Relaxed structures from a DFT study of interstitial H near the interface of HfO2 on In-terminated InP(001)

They can include metastable forms and reference structures, such as a clean host or a free molecule. Learned potentials proposed many of the starting structures, and made any amorphous part.

A periodic cell (H3Hf40In48O91P40, charge -1), relaxed in r2SCAN:
222
Lattice="11.8136 0 0 0 11.8136 0 -0.8021 0.7051 27.9106" pbc="T T T"
O 1.342 1.59 0.221
In 9.144 5.578 0.155
In 11.645 8.827 0.224
In 5.251 9.226 0.208
H 9.647 10.452 0.324
In 8.784 0.16 0.597
In 11.533 3.103 0.694
In 2.725 0.116 1.13
P 7.158 4.49 1.502
P 3.996 7.534 1.64
P 10.037 7.466 1.644
P 1.317 4.814 1.655
P 6.93 10.52 1.711
P 4.313 1.898 1.844
P 1.038 10.34 1.983
P 10.028 1.699 2.145
In 5.635 6.043 2.986
In 8.459 8.989 3.079
In 2.637 3.309 3.22
In 11.549 6.054 3.206
In 5.605 0.178 3.292
In 8.42 3.198 3.349
In 2.639 8.9 3.338
In 11.496 0.121 3.46
P 7.04 7.494 4.608
P 1.247 1.687 4.721
P 10.006 4.644 4.732
P 4.196 4.686 4.68
P 9.932 10.389 4.713
P 4.094 10.492 4.738
P 7.043 1.633 4.808
P 1.128 7.495 4.798
In 2.637 0.167 6.23
In 11.487 3.109 6.171
In 5.555 3.15 6.208
In 2.677 6.062 6.216
In 8.509 6.091 6.193
In 5.598 8.978 6.153
In 11.456 9.001 6.223
In 8.547 11.928 6.212
P 1.15 4.593 7.649
P 10.042 1.593 7.671
P 4.095 1.671 7.689
P 7.048 4.598 7.697
P 9.993 7.53 7.694
P 4.12 7.552 7.701
P 7.078 10.435 7.665
P 1.134 10.494 7.684
In 8.545 3.082 9.126
In 5.599 11.958 9.073
In 2.596 3.142 9.156
In 5.565 6.057 9.203
In 11.495 6.063 9.153
In 2.593 8.999 9.175
In 8.55 8.991 9.197
In 11.493 11.944 9.213
P 7.062 1.579 10.584
P 1.136 1.684 10.646
P 10.024 4.558 10.591
P 4.118 10.52 10.554
P 4.005 4.635 10.677
P 1.123 7.523 10.682
P 7.084 7.504 10.662
P 10.08 10.391 10.7
In 5.509 3.058 11.982
In 5.567 9.034 12.03
In 2.669 12.013 12.02
In 8.568 5.982 12.124
In 8.549 11.888 12.053
In -0.27 3.224 12.155
In 2.503 6.064 12.28
In -0.339 8.881 12.325
P 9.961 1.679 13.446
P 6.963 4.503 13.445
P 7.072 10.424 13.536
P 1.3 10.52 13.511
P 4.144 1.603 13.594
P 4.088 7.675 13.563
P 9.996 7.291 13.746
P 0.958 4.69 13.835
In 11.342 11.859 14.687
In 5.59 6.088 14.837
In 8.285 2.916 14.886
In 2.799 3.305 14.876
In 8.416 8.843 15.012
In 5.808 12.044 14.993
In 2.97 9.387 15.092
O 10.189 10.165 15.167
O 3.93 5.026 15.59
In 11.005 6.007 15.832
O 7.15 1.502 15.908
O 9.482 4.334 15.897
O 7.084 7.139 15.884
O 4.528 10.597 15.951
H 2.167 8.914 16.533
O -0.394 7.95 16.743
O -0.219 11.847 16.742
O 2.501 2.997 16.937
O 8.621 9.02 17.145
Hf 10.717 9.877 17.062
O 0.933 5.655 17.168
Hf 3.11 5.085 17.449
O 6.983 3.651 17.633
O 6.816 11.268 17.704
O 5.018 1.175 17.777
Hf 8.9 4.103 17.803
O 9.071 2.06 17.879
O 10.221 5.787 17.942
O 2.996 7.094 17.881
Hf 7.196 7.393 17.878
Hf 4.822 10.874 17.904
O -0.115 2.855 17.961
Hf 7.07 1.538 18.131
Hf 0.992 7.589 18.247
O 2.9 11.679 18.165
O 4.43 3.88 18.282
O 5.868 8.836 18.262
O 0.614 9.576 18.334
O 9.692 11.148 18.262
Hf 10.866 1.099 18.355
O 5.475 6.344 18.373
Hf 3.367 2.015 18.497
Hf 0.051 4.567 18.832
O 7.819 5.597 18.98
Hf 8.051 10.203 18.991
O 2.048 4.754 19.214
Hf 4.253 7.704 19.434
O 8.498 7.985 19.405
Hf 5.926 4.576 19.466
O 4.017 9.824 19.521
O 9.903 4.162 19.622
Hf 1.905 10.576 19.63
O 0.327 11.852 19.552
O 6.422 2.643 19.836
O -0.198 6.871 19.88
O 7.688 12.256 19.866
H 2.353 1.093 19.985
Hf 9.501 6.344 20.022
O 2.159 8.241 19.951
O 3.626 2.899 20.379
O 10.375 1.519 20.515
O 4.138 5.739 20.501
O 6.788 9.828 20.614
O 9.484 10.155 20.572
O 4.992 12.16 20.643
O 0.294 4.096 20.814
Hf 2.361 4.348 21.193
Hf 10.938 11.481 21.239
Hf 6.757 1.422 21.399
O 4.854 8.062 21.408
O 0.541 9.931 21.362
Hf 4.963 10.267 21.436
Hf 10.241 3.31 21.479
O 6.451 5.009 21.514
O 2.863 11.053 21.52
Hf 3.353 1.308 21.693
O 9.28 5.23 21.744
Hf 0.989 7.849 21.703
O 8.23 2.747 22.081
Hf 8.204 9.898 22.089
O 1.923 2.683 22.252
Hf 5.004 6.188 22.34
O 1.845 6.043 22.378
O 8.211 7.975 22.485
O 5.045 2.08 22.56
O 6.706 11.403 22.595
O 0.437 12.291 22.595
O 9.653 11.232 22.823
O -0.479 7.73 22.927
O 2.281 8.767 23.012
O 3.903 4.557 23.067
Hf 7.839 4.62 23.164
Hf 1.635 10.713 23.242
O -0.624 3.425 23.286
O 4.612 10.207 23.43
O 2.754 0.8 23.741
Hf 0.758 2.071 23.891
O 6.515 6.097 23.867
O 4.031 6.825 24.149
O 8.049 9.85 24.238
O 9.079 5.954 24.311
O -0.064 10.038 24.286
Hf 4.605 2.984 24.361
O 6.537 3.308 24.365
Hf 2.219 5.691 24.399
Hf 8.045 7.757 24.471
O 8.942 3.442 24.606
Hf 6.253 10.872 24.603
O 10.834 0.932 24.728
O 2.155 3.604 24.664
O 0.183 5.917 24.796
O 6.004 8.507 24.775
Hf 3.721 8.834 24.782
Hf 9.878 10.807 24.787
Hf -0.113 8.061 24.888
O 5.258 0.912 24.961
Hf 10.432 4.67 25.14
O 2.441 10.396 25.116
O 1.961 7.617 25.303
O 7.963 12.021 25.285
O 9.798 8.583 25.382
Hf 7.791 2.142 25.604
Hf 5.492 6.574 25.722
Hf 3.411 12.102 25.757
O 1.422 1.236 25.881
O -0.1 3.253 25.911
O 4.963 4.657 25.988
O 4.821 10.443 26.084
O 3.71 2.392 26.374
O 7.346 6.903 26.394
Hf -0.617 1.196 26.622
Hf 1.842 3.275 26.66
O 2.224 5.23 26.692
O 4.184 7.824 26.668
O 10.677 11.073 26.734
O 9.39 1.988 26.968
O 9.793 5.043 27.116
O 0.182 8.204 27.069
O 6.744 2.262 27.319
In 1.979 7.171 27.504
O 3.126 11.58 27.727
In 5.116 3.478 27.79

A periodic cell (H3Hf40In48O91P40, net moment 1 μB), relaxed in r2SCAN:
222
Lattice="11.8136 0 0 0 11.8136 0 -0.8021 0.7051 27.9106" pbc="T T T"
In 9.144 5.576 0.147
O 1.348 1.578 0.226
In 11.641 8.825 0.219
In 5.248 9.209 0.191
H 9.659 10.453 0.352
In 8.789 0.163 0.594
In 11.527 3.091 0.668
In 2.729 0.109 1.125
P 7.159 4.486 1.5
P 1.314 4.802 1.646
P 3.994 7.528 1.641
P 10.039 7.459 1.645
P 6.931 10.511 1.698
P 4.317 1.891 1.846
P 1.041 10.333 1.983
P 10.032 1.699 2.148
In 5.636 6.037 2.977
In 8.461 8.985 3.068
In 2.633 3.301 3.21
In 11.55 6.044 3.197
In 5.611 0.17 3.281
In 8.419 3.197 3.344
In 2.641 8.895 3.333
In 11.499 0.116 3.452
P 7.043 7.49 4.601
P 1.249 1.681 4.719
P 10.008 4.639 4.731
P 4.195 4.678 4.673
P 9.933 10.384 4.708
P 4.099 10.487 4.733
P 7.046 1.627 4.803
P 1.13 7.487 4.793
In 5.603 8.973 6.148
In 2.642 0.163 6.226
In 5.555 3.147 6.202
In 11.489 3.105 6.168
In 2.68 6.058 6.211
In 8.508 6.09 6.189
In 11.459 8.995 6.216
In 8.551 11.924 6.208
P 1.154 4.588 7.645
P 10.046 1.587 7.668
P 4.101 1.664 7.685
P 7.05 4.592 7.69
P 4.126 7.546 7.696
P 9.996 7.525 7.69
P 7.083 10.43 7.662
P 1.139 10.488 7.676
In 8.546 3.077 9.125
In 5.604 11.954 9.077
In 2.603 3.14 9.156
In 5.569 6.053 9.202
In 11.5 6.06 9.154
In 2.6 8.997 9.173
In 8.554 8.988 9.2
In 11.498 11.938 9.212
P 7.068 1.575 10.584
P 1.145 1.676 10.638
P 10.029 4.553 10.585
P 4.123 10.514 10.553
P 4.014 4.629 10.674
P 1.133 7.521 10.675
P 7.089 7.499 10.659
P 10.086 10.387 10.698
In 5.517 3.054 11.996
In 5.569 9.026 12.039
In 2.676 12.009 12.029
In 8.574 5.978 12.13
In 8.554 11.887 12.064
In -0.267 3.215 12.152
In 2.515 6.064 12.284
In -0.325 8.884 12.33
P 9.966 1.678 13.448
P 6.97 4.504 13.449
P 7.08 10.415 13.534
P 1.306 10.518 13.512
P 4.153 1.594 13.597
P 4.093 7.669 13.569
P 10.015 7.287 13.738
P 0.971 4.68 13.815
In 11.342 11.855 14.695
In 8.293 2.922 14.899
In 2.812 3.301 14.893
In 5.596 6.083 14.857
In 8.421 8.84 15.031
In 5.818 12.032 15.018
In 2.973 9.383 15.101
O 10.191 10.157 15.166
O 3.931 5.023 15.591
O 7.159 1.501 15.902
O 9.486 4.344 15.901
In 10.993 6.015 15.864
O 7.096 7.143 15.884
O 4.532 10.588 15.952
H 2.153 8.916 16.531
O -0.396 7.952 16.747
O -0.215 11.847 16.743
O 2.497 2.998 16.941
Hf 10.724 9.884 17.072
O 0.929 5.656 17.168
O 8.625 9.017 17.15
Hf 3.112 5.09 17.459
O 6.984 3.654 17.621
O 6.816 11.27 17.691
O 5.018 1.176 17.764
Hf 8.897 4.106 17.812
O 9.07 2.064 17.876
O 2.995 7.099 17.877
Hf 7.198 7.392 17.888
Hf 4.822 10.874 17.911
O -0.119 2.861 17.962
O 10.213 5.793 17.951
Hf 7.069 1.541 18.13
O 2.902 11.678 18.162
O 4.429 3.878 18.282
Hf 0.992 7.589 18.256
O 5.873 8.837 18.265
O 0.616 9.575 18.336
O 9.69 11.154 18.256
Hf 10.864 1.105 18.36
O 5.471 6.341 18.363
Hf 3.369 2.011 18.497
Hf 0.049 4.57 18.84
O 7.814 5.595 18.992
Hf 8.048 10.208 18.991
O 2.046 4.768 19.218
Hf 4.253 7.704 19.435
O 8.494 7.985 19.41
Hf 5.92 4.58 19.474
O 4.015 9.823 19.521
O 0.326 11.851 19.549
O 9.901 4.165 19.63
Hf 1.907 10.581 19.635
O 6.423 2.647 19.831
O -0.201 6.87 19.884
O 7.684 12.257 19.858
H 2.354 1.086 19.983
Hf 9.497 6.347 20.037
O 2.161 8.236 19.953
O 3.621 2.898 20.376
O 10.374 1.52 20.512
O 4.146 5.737 20.497
O 6.788 9.83 20.612
O 9.483 10.159 20.567
O 4.99 12.161 20.633
O 0.295 4.092 20.817
Hf 2.361 4.349 21.197
Hf 10.939 11.481 21.238
Hf 6.756 1.424 21.397
O 4.854 8.062 21.408
O 0.542 9.932 21.36
Hf 4.964 10.268 21.435
Hf 10.24 3.309 21.485
O 6.449 5.008 21.519
O 2.865 11.053 21.52
Hf 3.353 1.308 21.692
Hf 0.99 7.849 21.705
O 9.281 5.227 21.753
O 8.229 2.745 22.08
Hf 8.205 9.897 22.086
O 1.925 2.682 22.252
Hf 5.004 6.189 22.343
O 1.847 6.044 22.377
O 8.216 7.973 22.481
O 5.046 2.08 22.555
O 6.707 11.407 22.59
O 0.439 12.292 22.593
O 9.655 11.23 22.821
O -0.479 7.731 22.927
O 2.283 8.768 23.012
O 3.902 4.557 23.066
Hf 7.836 4.619 23.168
Hf 1.634 10.713 23.242
O -0.622 3.428 23.293
O 4.612 10.213 23.427
O 2.756 0.803 23.741
Hf 0.762 2.068 23.889
O 6.513 6.099 23.869
O 4.029 6.825 24.152
O 8.048 9.851 24.233
O 9.075 5.955 24.316
O -0.064 10.04 24.286
Hf 4.606 2.983 24.358
O 6.537 3.308 24.367
Hf 2.218 5.693 24.4
Hf 8.044 7.758 24.469
O 8.942 3.439 24.604
Hf 6.255 10.875 24.599
O 10.834 0.934 24.727
O 2.149 3.606 24.666
O 0.184 5.919 24.795
O 6.001 8.508 24.77
Hf 3.722 8.838 24.775
Hf 9.876 10.806 24.785
Hf -0.114 8.062 24.887
O 5.259 0.916 24.959
Hf 10.434 4.67 25.13
O 2.443 10.398 25.115
O 1.96 7.62 25.303
O 7.965 12.021 25.289
O 9.797 8.587 25.382
Hf 7.793 2.142 25.604
Hf 5.49 6.578 25.722
Hf 3.414 12.104 25.755
O 1.421 1.24 25.877
O -0.107 3.262 25.934
O 4.965 4.661 25.99
O 4.823 10.448 26.078
O 3.709 2.393 26.375
O 7.342 6.913 26.395
Hf -0.613 1.193 26.62
Hf 1.841 3.278 26.66
O 2.228 5.232 26.695
O 4.185 7.837 26.673
O 10.674 11.072 26.735
O 9.393 1.988 26.975
O 9.786 5.044 27.11
O 0.18 8.2 27.071
O 6.747 2.263 27.321
In 1.98 7.174 27.497
O 3.128 11.572 27.725
In 5.115 3.476 27.783

A periodic cell (H3Hf40In48O91P40, charge +1), relaxed in r2SCAN:
222
Lattice="11.8136 0 0 0 11.8136 0 -0.8021 0.7051 27.9106" pbc="T T T"
O 1.318 1.706 0.106
In 11.686 8.856 0.224
In 9.062 5.652 0.272
In 5.261 9.306 0.27
In 8.62 0.16 0.599
In 11.504 3.092 0.807
In 2.694 0.19 1.097
P 7.098 4.5 1.517
P 3.985 7.577 1.627
P 1.284 4.854 1.655
P 10.019 7.567 1.651
P 4.288 1.94 1.843
P 6.879 10.563 1.826
P 1.014 10.415 1.959
P 9.938 1.658 2.123
In 5.593 6.081 3.008
In 2.611 3.367 3.231
In 11.525 6.121 3.211
In 8.441 9.03 3.154
In 2.613 8.961 3.322
In 5.54 0.25 3.365
In 8.388 3.215 3.361
In 11.449 0.15 3.477
P 6.994 7.53 4.625
P 1.196 1.741 4.704
P 4.154 4.742 4.695
P 9.966 4.696 4.709
P 7 1.699 4.843
P 1.097 7.569 4.79
P 9.9 10.442 4.755
P 4.032 10.543 4.758
In 2.574 0.231 6.24
In 8.505 0.176 6.24
In 5.508 3.217 6.238
In 11.438 3.167 6.164
In 2.632 6.131 6.22
In 8.469 6.13 6.202
In 5.553 9.033 6.164
In 11.429 9.051 6.251
P 1.096 4.657 7.632
P 4.035 1.734 7.694
P 9.991 1.67 7.681
P 6.996 4.667 7.718
P 4.067 7.622 7.709
P 9.944 7.582 7.696
P 7.023 10.497 7.669
P 1.075 10.575 7.704
In 8.486 3.146 9.141
In 2.524 3.205 9.146
In 11.448 6.116 9.144
In 5.545 12.026 9.074
In 5.507 6.132 9.213
In 2.557 9.095 9.175
In 8.503 9.058 9.192
In 11.428 12.022 9.232
P 6.995 1.647 10.599
P 9.981 4.62 10.591
P 1.059 7.62 10.647
P 4.066 10.613 10.577
P 1.077 1.762 10.666
P 3.92 4.707 10.668
P 7.03 7.585 10.659
P 9.996 10.482 10.712
In 5.409 3.117 11.963
In 5.54 9.134 12.026
In 2.604 12.098 12.045
In 8.529 6.062 12.092
In 8.474 11.973 12.092
In 11.46 3.273 12.171
In 2.448 6.194 12.23
In 11.421 8.971 12.287
P 6.893 4.576 13.368
P 9.903 1.739 13.509
P 4.058 7.753 13.538
P 1.25 10.576 13.516
P 6.973 10.537 13.597
P 4.035 1.728 13.655
P 9.915 7.418 13.709
P 0.861 4.844 13.8
In 11.287 11.886 14.713
In 8.136 2.99 14.841
In 2.739 3.557 14.824
In 5.637 6.227 14.765
In 8.366 8.962 15.028
In 2.897 9.399 15.089
In 5.659 12.135 15.065
O 10.177 10.184 15.245
O 4.051 5.104 15.634
In 10.968 6.069 15.7
O 9.21 4.537 15.82
O 7.136 1.501 15.919
O 7.103 7.251 15.863
O 4.394 10.635 16.055
H 2.084 8.807 16.472
O -0.384 7.871 16.804
O -0.124 11.768 16.764
O 2.333 3.327 16.931
O 11.045 2.901 17.094
O 1.215 5.669 17.065
Hf 10.777 9.818 17.107
O 8.663 9.036 17.192
Hf 3.334 5.201 17.475
O 4.934 1.178 17.64
O 7.117 3.551 17.667
Hf 9.169 3.929 17.694
O 6.785 11.219 17.759
O 10.562 5.576 17.851
O 3.11 7.161 17.937
Hf 7.359 7.308 17.863
O 9.042 1.884 18.038
Hf 4.789 10.949 17.969
Hf 7.048 1.492 18.119
Hf 10.959 1.132 18.248
Hf 0.429 4.075 18.181
O 4.449 3.815 18.347
O 5.589 6.215 18.305
Hf 1.013 7.431 18.295
Hf 3.19 2.048 18.355
O 6.048 8.69 18.392
O 0.692 9.462 18.361
O 9.866 11.083 18.405
O 2.916 11.767 18.555
O 1.017 2.159 18.818
O 8.095 5.414 18.868
Hf 8.099 10.158 19.021
Hf 6.162 4.469 19.344
O 1.922 4.802 19.417
Hf 4.429 7.639 19.428
O 8.703 7.801 19.369
O 4.083 9.726 19.51
H 0.951 0.886 19.639
O 10.562 3.979 19.581
Hf 1.992 10.247 19.727
O 0.551 11.772 19.682
O 6.357 2.527 19.843
Hf 9.774 6.179 19.893
O 7.709 12.149 19.894
O -0.136 6.984 19.985
O 2.254 8.122 20.021
O 3.458 2.529 20.242
O 10.41 1.308 20.413
O 4.258 5.662 20.48
O 6.839 9.726 20.638
O 9.486 9.981 20.623
O 5.027 12.036 20.648
Hf 2.735 4.321 21.207
Hf 10.919 11.319 21.217
Hf 10.064 3.067 21.345
O 0.575 9.795 21.342
Hf 6.755 1.288 21.38
O 6.612 5.016 21.422
O 4.919 7.996 21.428
Hf 5.026 10.165 21.47
O 2.886 11.006 21.514
O 9.356 5.085 21.585
Hf 1.002 7.704 21.718
Hf 3.44 1.189 21.768
O 8.2 2.648 22.024
O 1.99 2.669 22.14
Hf 8.204 9.799 22.142
O 1.8 5.833 22.346
Hf 5.169 6.147 22.339
O 0.44 12.174 22.549
O 5.064 1.972 22.568
O 8.139 7.905 22.58
O 6.711 11.317 22.594
O -0.494 3.198 22.786
O 9.667 11.145 22.817
O 4.122 4.44 22.882
O -0.432 7.671 22.981
O 2.34 8.697 22.994
Hf 7.943 4.63 23.109
Hf 1.63 10.624 23.248
O 4.643 10.174 23.453
O 2.704 0.746 23.716
Hf 0.78 2.028 23.756
O 6.566 5.99 23.881
O 4.008 6.69 24.116
O 6.657 3.262 24.305
O 9.117 5.953 24.313
O 8.008 9.829 24.32
O -0.065 10.012 24.308
Hf 4.7 2.971 24.403
Hf 2.142 5.679 24.416
O 9.119 3.454 24.46
O 2.277 3.593 24.56
Hf 8.027 7.731 24.559
Hf 6.242 10.912 24.631
O 10.822 0.903 24.664
O 5.948 8.365 24.758
Hf 3.736 8.746 24.762
Hf 9.862 10.806 24.805
O 5.207 0.896 24.932
O 0.127 5.892 24.872
Hf -0.132 8.055 24.935
O 2.476 10.338 25.105
O 7.986 12.099 25.169
O 1.939 7.592 25.282
Hf 10.362 4.738 25.36
O 9.784 8.577 25.428
Hf 7.945 2.198 25.567
O -0.034 3.228 25.597
Hf 5.472 6.495 25.729
Hf 3.382 12.065 25.763
O 1.433 1.197 25.868
O 5.005 4.545 25.929
O 4.858 10.414 26.119
O 3.713 2.365 26.365
O 7.327 6.834 26.418
Hf -0.596 1.235 26.542
Hf 1.855 3.254 26.548
O 2.215 5.212 26.633
O 4.142 7.705 26.638
O 10.642 11.124 26.744
O 9.512 2.208 26.895
O 0.21 8.219 27.082
O 6.769 2.274 27.224
O 9.748 5.105 27.24
In 2.002 7.155 27.511
O 3.113 11.608 27.731
In 5.126 3.439 27.799
H 8.546 11.279 27.791

A periodic cell (H3Hf40In48O91P40, charge -1), relaxed in r2SCAN:
222
Lattice="11.8136 0 0 0 11.8136 0 -0.8021 0.7051 27.9106" pbc="T T T"
O 1.428 1.555 0.131
In 11.553 8.851 0.234
In 5.221 9.1 0.212
In 9.06 5.475 0.382
In 8.475 0.107 0.646
In 10.905 3.414 0.582
In 2.699 0.075 1.118
P 6.87 4.582 1.594
P 3.826 7.511 1.643
P 1.079 4.683 1.712
P 9.875 7.602 1.672
P 6.758 10.453 1.834
P 4.242 1.872 1.883
P 0.959 10.357 1.983
P 9.873 1.607 2.087
In 5.371 6.028 3.071
In 2.533 3.264 3.222
In 11.402 6.136 3.18
In 8.376 9.021 3.192
In 8.278 3.173 3.27
In 11.369 0.113 3.438
In 5.478 0.183 3.379
In 2.521 8.903 3.352
P 6.897 7.48 4.629
P 1.111 1.676 4.723
P 9.876 4.639 4.677
P 6.949 1.653 4.846
P 4.01 4.656 4.769
P 1.01 7.508 4.827
P 9.845 10.424 4.798
P 3.966 10.48 4.79
In 11.365 3.136 6.139
In 2.51 0.18 6.242
In 5.453 3.158 6.235
In 8.395 6.074 6.168
In 5.502 8.977 6.178
In 2.531 6.074 6.261
In 11.362 9.01 6.263
In 8.456 11.968 6.254
P 9.96 1.628 7.704
P 3.994 1.668 7.71
P 1.023 4.585 7.676
P 6.953 4.606 7.726
P 9.883 7.512 7.698
P 4.018 7.556 7.731
P 6.987 10.445 7.686
P 1.036 10.51 7.727
In 8.461 3.104 9.142
In 5.515 11.972 9.08
In 2.51 3.155 9.156
In 5.48 6.078 9.217
In 11.393 6.071 9.156
In 2.525 9.034 9.186
In 8.467 8.995 9.193
In 11.407 11.973 9.236
P 6.991 1.584 10.602
P 9.948 4.569 10.619
P 4.055 10.54 10.585
P 1.08 1.696 10.677
P 3.929 4.639 10.698
P 1.042 7.546 10.668
P 7.005 7.523 10.688
P 9.996 10.397 10.712
In 5.451 3.068 11.987
In 2.621 12.036 12.048
In -0.329 3.239 12.15
In 8.509 6.008 12.125
In 5.521 9.078 12.052
In 8.472 11.889 12.067
In 2.45 6.126 12.244
In 11.416 8.898 12.31
P 9.948 1.655 13.438
P 6.93 4.5 13.45
P 1.278 10.502 13.52
P 4.093 1.639 13.644
P 4.044 7.696 13.578
P 6.988 10.475 13.602
P 9.944 7.315 13.746
P 0.902 4.751 13.814
In 11.331 11.845 14.688
In 8.279 2.9 14.843
In 2.788 3.443 14.812
In 5.6 6.139 14.801
In 8.386 8.883 15.002
In 2.943 9.387 15.124
In 5.747 12.117 15.094
O 10.174 10.161 15.185
O 3.998 5.052 15.636
In 11.061 5.987 15.749
O 7.247 1.461 15.935
O 9.495 4.289 15.862
O 7.089 7.168 15.879
O 4.496 10.59 16.04
H 2.14 9.002 16.592
O -0.315 7.902 16.72
O -0.144 11.767 16.745
O 2.539 3.097 16.881
O 1.057 5.614 17.131
Hf 10.749 9.808 17.05
O 8.661 8.993 17.162
Hf 3.229 5.121 17.499
O 5.12 1.13 17.584
O 7.073 3.595 17.694
Hf 9.014 4.038 17.773
O 3.076 7.143 17.831
O 6.873 11.205 17.786
O 9.158 1.999 17.91
O -0.049 2.805 17.882
O 10.354 5.701 17.86
Hf 7.253 7.367 17.864
Hf 4.891 10.836 17.964
Hf 7.154 1.49 18.149
Hf 1.054 7.519 18.243
Hf 3.458 1.985 18.252
O 5.517 6.272 18.342
O 5.893 8.772 18.292
O 9.805 11.088 18.323
Hf 10.975 1.027 18.355
O 4.458 3.832 18.407
O 0.603 9.502 18.382
O 2.983 11.763 18.409
Hf 0.168 4.522 18.722
O 7.935 5.566 18.912
Hf 8.148 10.143 19.049
O 2.087 4.982 19.299
Hf 4.315 7.667 19.419
O 8.563 7.939 19.405
Hf 6.081 4.554 19.46
O 4.035 9.759 19.525
O 10.06 4.152 19.608
O 0.525 11.907 19.6
Hf 1.925 10.414 19.677
O 6.35 2.572 19.837
O -0.153 6.755 19.875
O 7.763 12.244 19.895
Hf 9.594 6.293 20.014
O 2.198 8.161 19.955
O 3.094 2.436 20.141
O 10.425 1.446 20.473
O 4.277 5.622 20.517
O 6.849 9.793 20.636
O 9.541 10.093 20.615
O 5.043 12.098 20.645
H 0.806 2.755 20.743
O 0.487 3.668 20.669
Hf 2.604 4.39 21.236
Hf 11.009 11.431 21.245
O 0.606 9.882 21.319
Hf 6.779 1.369 21.404
O 4.89 8.019 21.381
Hf 10.147 3.2 21.471
O 6.599 5.049 21.474
Hf 5.026 10.205 21.463
O 2.906 11.043 21.493
O 9.377 5.186 21.712
Hf 1.033 7.768 21.743
Hf 3.447 1.238 21.768
O 8.244 2.709 22.021
Hf 8.254 9.896 22.152
O 2.13 2.73 22.332
O 1.892 5.95 22.312
Hf 5.142 6.202 22.381
O 5.062 2.111 22.516
O 8.219 7.994 22.548
O 6.728 11.387 22.589
O 0.517 12.259 22.561
O 9.731 11.223 22.818
O -0.458 7.778 22.915
O 4.044 4.575 22.988
O 2.278 8.707 23.046
O -0.515 3.31 23.089
Hf 7.905 4.661 23.2
Hf 1.696 10.674 23.268
O 4.679 10.147 23.441
O 2.785 0.727 23.721
Hf 0.878 2.036 23.897
O 6.579 6.077 23.893
O 9.159 5.982 24.233
O 4.109 6.854 24.158
O 8.093 9.902 24.297
O 0.015 10.057 24.313
Hf 4.652 3.019 24.443
O 6.607 3.341 24.363
O 9.049 3.469 24.482
Hf 2.359 5.706 24.537
O 0.373 5.969 24.587
Hf 8.15 7.771 24.554
Hf 6.3 10.942 24.631
O 10.914 0.898 24.715
O 2.393 3.6 24.682
O 6.11 8.463 24.806
Hf 9.946 10.846 24.813
O 5.23 0.944 24.909
Hf 10.639 4.688 24.913
Hf 0.006 8.082 24.912
Hf 3.801 8.814 24.896
O 2.516 10.375 25.125
O 7.997 12.171 25.151
O 2.055 7.623 25.448
O 9.891 8.63 25.351
Hf 7.915 2.251 25.623
O 0.088 3.146 25.622
Hf 5.61 6.602 25.794
Hf 3.44 12.091 25.814
O 1.507 1.174 25.856
O 4.925 4.673 25.923
O 4.904 10.474 26.101
O 7.467 6.824 26.433
O 3.764 2.375 26.456
Hf -0.594 1.29 26.626
Hf 1.87 3.228 26.675
O 2.177 5.217 26.701
O 10.484 5.169 26.733
O 4.399 7.905 26.731
O 10.608 11.163 26.791
O 9.508 2.255 26.918
O 0.1 8.228 27.071
O 6.729 2.326 27.278
H 8.355 11.3 27.665
O 3.14 11.517 27.745
In 5.099 3.532 27.836
In 1.555 6.922 27.806
